Computed values

Formula  Space group  System  Functional  Cell volume per atom [Å^3/atom]
rhombohedral CrMn2ZnO6  No. 146  under biaxial strain of +1.5% in the (0001) plane  DFT-PBEsol  10